Calculated properties

According to GGA-PBEsol, the band of the rock of CH3 bonded to N (the 3rd highest in wavenumber of 4 such; one mode per cell) at the reacting site after the step O-H* + O-Hf(C5H5)(NMe2)2* → (O)2Hf(C5H5)(NMe2)* + HNMe2 (earlier: HfCp(NMe2)3 binds at O-H and loses NMe2 as HNMe2) on amorphous SiO₂ surface with 4.1 OH groups per nm² (1.5 nm² cell) (remark: such values missed their lab check in r2SCAN+rVV10; one small patch, and a learned potential made the glass; the product may have lower forms) has a wave number (harmonic) of 1060 cm⁻¹.